Calculated properties

Task: estimate the r2SCAN meta-GGA result for tetragonal As2MgO6 (P-42_1m) (remark: doubtful: it includes the strain energy of another functional's geometry).
Answer: energy relative to the P42/mnm order 82.25 meV/atom

Task: estimate the DFT (PBE) result for tetragonal magnesium antimonate (MgSb2O6) (P-42_1m).
Answer: energy relative to the P42/mnm order 127.6 meV/atom

Q: What does DFT (PBE) give for tetragonal Cr2O6V (P-42_1m) (remark: doubtful: it includes the strain energy of another functional's geometry)?
A: The energy relative to the P42/mnm order is -1.669 meV/atom.